Computed values

formula, space group, case, theory, remark, result
chalcopyrite CuAlSe2, I-42d, (110) surface, r2SCAN meta-GGA, "on (110), next to Al and Se", r2SCAN E_act for surface dissociation of H2 (gas-phase initial state) 1.09 eV; r2SCAN final-state (FS) energy of H2 split into neighbouring adsorbates 0.17 eV; transition-state (TS) energy for H2 splitting at the r2SCAN level 1.09 eV
Ni3O4, Cmmm, -, r2SCAN meta-GGA, -, mean atomic volume 9.8 Å³ per atom
NiCu5, Cmmm, -, r2SCAN meta-GGA, -, G 63 GPa; elastic modulus 168 GPa
Ba3Zr2O7, I4/mmm, -, "HSE06 with spin-orbit coupling where it matters, over all directions", -, conduction-band effective mass 0.54 mₑ
Th4Ge3Sb, Cmmm, -, r2SCAN meta-GGA, -, crystallographic density D_x 8.96 g cm⁻³; decomposition energy (negative if stable) 4 meV/atom; cohesive energy E_c 5.72 eV atom⁻¹; DOS(E_F) 0.36 per eV per atom
Cr23C6-type Co20Al3B6, -, -, GGA-PBEsol, -, G 122 GPa; elastic modulus 316 GPa
SrNi3, P63/mmc, -, r2SCAN meta-GGA, -, ΔE_f 0.00 eV atom⁻¹
KAu3Ge, P4/nmm, -, "r²SCAN, harmonic", -, lowest optical phonon frequency ω_opt(Γ) in r2SCAN (< 0 if imaginary) -40 cm^-1; r2SCAN maximum zone-center phonon frequency without the nonanalytic correction 234 cm^-1; r2SCAN minimum phonon frequency ω_min over cell-doubling modes (< 0 if imaginary) -49 cm^-1; r2SCAN most negative phonon frequency (0 if no imaginary modes) -49 cm^-1; highest lattice vibrational frequency from the r2SCAN meta-GGA 234 cm^-1
ScIn3S6, R-3, no spin, r²SCAN+rVV10, -, crystallographic density D_x 4.44 g cm⁻³; cohesive energy E_c 4.16 eV atom⁻¹
Hf5Al2C3, R-3m, -, GGA-PBEsol, -, mean atomic volume 15.5 Å³ per atom
Li2Co3NbO8, P63mc, -, r²SCAN+rVV10, -, crystallographic density D_x 5.29 g cm⁻³; decomposition energy (negative if stable) 34 meV/atom; cohesive energy E_c 5.40 eV atom⁻¹
Heusler Rh2MnGe, -, -, r2SCAN meta-GGA, -, "charge-current spin polarization P_j (majority spin positive) 91 %; minimum plasma frequency over all directions 4.68 eV; largest principal value of the plasma frequency tensor 4.68 eV; bulk resistivity times mean free path, ρ_0λ 15.5 10⁻¹⁶ Ω m²; resistivity–mean free path product along the most favorable axis 15.5 10⁻¹⁶ Ω m²; worst-axis ρλ product 15.5 10⁻¹⁶ Ω m²"